First-principles data

crystal & space group & case & theory & remark & result & expt. \\
\hline
Cl-atom loss on electron ionization of gaseous ReCl$_{4}$ (products: ReCl$_{3}$⁺ + Cl + 2 e⁻) & - & - & CCSD(T)//ωB97X-D3(BJ) & not checked against measurements & thermochemical threshold energy at 0 K 11.43 eV & - \\
polar Pca2₁ orthorhombic HfO$_{2}$ & - & (011)-oriented film under +1% epitaxial (biaxial) strain, coherent switching by the shift-across (SA) path through Pbcm & r2SCAN+rVV10 & not checked against measurements & switching barrier 168.5 meV per formula unit; spontaneous polarization (half the charge switched along c) 69.4 μC/cm²; spontaneous polarization (normal to the film) 48.5 μC/cm² & - \\
diamond cubic silicon & Fd$\bar{3}$m & substitutional thallium, charge state -1 & r2SCAN & - & distance from Tl to Si (the 4 nearest Si) 2.53 Å; stretching force constant between Tl and Si (the 4 nearest Si) 6.8 eV/Å² & - \\
GaAs & F-43m & ordered alloy with Zn on 1 of 8 Ga sites, neutral Ga7ZnAs8 cell of symmetry F-43m, in shear on (111) along [11-2], other stresses relaxed & r2SCAN & - & volume change (at 42% shear strain) -4.3 %; volume change (at 45.5% shear strain) -5.3 % & - \\
gas-phase dissociation Ca(O2CH)2⁺ (rearranged) → Ca(O2CH) + O2CH⁺ (rearranged) & - & - & ωB97M-V//ωB97X-D3(BJ) & not checked against measurements & dissociation energy at 0 K 3.45 eV & - \\
the gas-phase ion-pair formation e⁻ + SbClBr2 → SbClBr⁺ + Br⁻ + e⁻ & - & - & PBE0-D3(BJ)//ωB97X-D3(BJ) & not checked against measurements & thermochemical threshold energy at 0 K 7.75 eV & - \\
the reaction Mo((CH3)3CN)2(N(CH3)2)2* → Mo((CH3)3CN)2(CH3NCH2)(N(CH3)2)* + H* on Mo(111) & - & - & harmonic transition-state theory on RPBE//rev-vdW-DF2 & - & log10 of the forward rate constant in s⁻¹ (200 °C) 12.2; log10 of the forward rate constant in s⁻¹ (300 °C) 12.3; log10 of the forward rate constant in s⁻¹ (400 °C) 12.4; log10 of the backward rate constant in s⁻¹ (300 °C, per site at unit coverages) 4.6; log10 of the reaction probability per collision from the gas (300 °C) -8.7 & - \\
the gas-phase ion-pair formation e⁻ + MoCl2(CO)3 → MoCl2(CO)2⁻ + CO⁺ + e⁻ & - & - & B2GP-PLYP-D3(BJ)//ωB97X-D3(BJ) & not checked against measurements; a ground state's spin is unsure & thermochemical threshold energy at 0 K 12.08 eV & - \\
bare Ru(0001) & - & Cl atom (bonded to H, and to Ru of the surface) of intact adsorbed HCl, coverage 0.99 per nm² & r2SCAN on r2SCAN+rVV10 geometries & at best metastable, as a reacted form is lower & Bader charge of Cl (ground state) -0.33 e; Bader charge of Cl (with the core hole, counting its charge) 0.07 e; adsorbate's gain of Bader electrons with the core hole (which overstates the charge transfer) 0.62 & - \\
3C-silicon carbide & - & magnesium substitutional on carbon, relaxed off-site Mg, interstitial–vacancy-like configuration, defect charge +4 & r2SCAN & - & on-site force constant of Mg (softest direction) 8.9 eV/Å²; on-site force constant of Mg (intermediate direction) 17.9 eV/Å²; on-site force constant of Mg (stiffest direction) 17.9 eV/Å² & - \\
the second transition state in the aqueous cleavage of the W-O bond of WO2(OH)-OWO2OH (a cluster model of WO3) by H2SO4 & - & 3 further explicit waters, etchant at 1 mol/L, its parts already together, a path on which the metal first binds the new group; at this point: W-O forms & B3LYP-D4/C-PCM & - & W-O distance (bond to the leaving group) 1.941 Å; magnitude of the imaginary frequency 60 cm-1; W-O distance (forming bond) 2.965 Å; angle between the forming bond and the bond to the leaving group 85 degrees & - \\
F-atom loss on electron ionization of gaseous OsOF$_{3}$ (products: OsOF$_{2}$⁺ + F + 2 e⁻) & - & - & CCSD(T)//ωB97X-D3(BJ) & not checked against measurements; some of this molecule's thresholds have a large triples correction & thermochemical threshold energy at 0 K 13.41 eV & - \\
the gas-phase dissociation ScO(OH) → Sc(OH) + O & - & - & ωB97M-V//ωB97X-D3(BJ) & not checked against measurements; spin-contaminated & bond dissociation energy at 0 K 6.54 eV & - \\
bare tungsten(110) & - & WCl5 adsorbed, 1.13 nm² periodic slab model & optB88-vdW//r2SCAN+rVV10 & not checked against measurements; a lower, reacted state exists & molecular adsorption energy (negative if bound) -5.49 eV & - \\
polar orthorhombic (Pca21) Hf0.5Zr0.5O2 with Fe on 6.25% of the cation sites and compensating vacancies on 1.56% of the O sites & - & stress-free, one quasi-random Hf15Zr15Fe2O63 cell & r2SCAN & not checked against measurements & lattice constant a 5.261 Å; lattice constant b 5.043 Å; lattice constant c 5.082 Å & - \\
GaCl3 adsorbed on β-Si3N4(0001) with 6.0 NH2 and 6.0 NH per nm² & - & coverage 0.67 per nm², intact & ωB97M-V//r2SCAN+rVV10 & not checked against measurements; counts from the monomer, though the vapour can be largely dimers & adsorption energy (negative if bound) -2.07 eV & - \\
ZrO$_{2}$ in the tetragonal P42/nmc phase with 3.12% calcium and 6.25% niobium substitution on the cation sublattice & - & σ = 0, single SQS configuration, Zr$_{29}$Nb$_{2}$CaO$_{64}$ & LDA & not checked against measurements & shortest edge of the pseudocubic cell 5.041 Å; middle edge of the pseudocubic cell 5.041 Å; longest edge of the pseudocubic cell 5.098 Å & - \\
wurtzite gallium(III) nitride & P6$_{3}$mc & defect pair of an arsenic substitutional on nitrogen and the nitrogen vacancy, charge 0, spin 1/2, about Cs symmetry, nucleus: As with 4 Ga at 2.27 to 2.31 Å, part of the defect, 3.56 Å from the atom with the most spin & DD-PBE0 on HSE06 geometries & - & quadrupole coupling eQVzz/h of ⁷⁵As 47.4 MHz; net spin on the atom (in its Voronoi cell) -0.004 electrons & - \\
WSe$_{2}$/H-WSTe heterobilayer (AbA CbC stacking, Janus layer S–W–Te, all listed bottom to top) & - & stacking order: bottom → top, anions: uppercase, in-plane lattices: strained to match & r2SCAN+rVV10 & not checked against measurements & energy relative to AbA BaB stacking 13.08 meV per unit cell; interlayer spacing between the facing atomic planes 3.200 Å; electrostatic potential step (vacuum above minus below) 1386.8 mV; interlayer shear mode of rigid layers 12.0 cm-1; interlayer breathing mode of rigid layers 23.5 cm-1; electron transfer from the lower layer to the upper 2.76 ×10¹² cm⁻² & - \\
clean CoSi$_{2}$(111) surface with Si–Co–Si trilayer termination & - & surface Si atom (bonded to 3 Co and 3 Si, and to O of the adsorbate; level with the adsorbate-free surface's top heavy atom) beside reacted H2O2 (split into OH (on Si) and OH (on Co and Si)), adsorbate coverage of 0.91 per nm² & r2SCAN ΔSCF on r2SCAN+rVV10 geometries & its lab check passed, but had no case like this; other products may be lower & core-level Si 2p3/2 binding energy (from the Fermi level, calibrated to one measured line) 99.58 eV; core-level Si 2p3/2 binding-energy shift (relative to the substrate's own line) 0.19 eV; initial-state part of the Si 2p3/2 shift (relative to the substrate's own line) 0.10 eV; final-state (screening) part of the Si 2p3/2 shift (relative to the substrate's own line) 0.09 eV & - \\
ligand redistribution GaF$_{3}$(g) + SiH$_{2}$Cl$_{2}$(g) → GaClF$_{2}$(g) + SiH$_{2}$ClF(g) & - & - & ωB97X-D3(BJ) & - & activation entropy at 298 K and 1 bar (from separated reactants, singlet path) -160.9 J/(mol K); zero-point contribution to the activation enthalpy (from separated reactants, singlet path) 4.0 kJ/mol & - \\
gaseous CHFI2 & - & name: fluorodiiodomethane & CCSD(T)//ωB97X-D3(BJ) & not checked against measurements; spin-contaminated & anion vertical detachment energy 2.41 eV & - \\
dimolybdenum nitride & I4$_{1}$/amd & - & r2SCAN & - & lattice constant a 4.254 Å; lattice constant c 7.929 Å & a = 4.21, c = 8.06 Å (tetragonal) \\
low quartz (silicon dioxide) & - & defect pair of interstitial oxygen and interstitial oxygen, charge +1, spin 1/2, about C2 symmetry, nucleus: Si with 4 O at 1.60 to 1.64 Å, 2.75 Å from the atom with the most spin, mean of 2 alike & PBEsol on HSE06 geometries & the isotropic part lacks core polarization & isotropic ²⁹Si hyperfine coupling a -0.25 MHz; axial ²⁹Si hyperfine coupling b (A∥ = a + 2b) -0.53 MHz & - \\